| compound | system | functional | remark | switching barrier [meV per formula unit] |
|---|---|---|---|---|
| polar orthorhombic (Pca21) ZrO2 with Sc on 3.12% of the cation sites and Cl on 1.56% of the anion sites | stress-free, one quasi-random Zr31ScO63Cl cell, uniform polarization reversal with the polar and spacer layers swapping roles | r2SCAN+rVV10 | not checked against measurements; the band's highest image may be no saddle; another path to the same state is lower | 95.7 |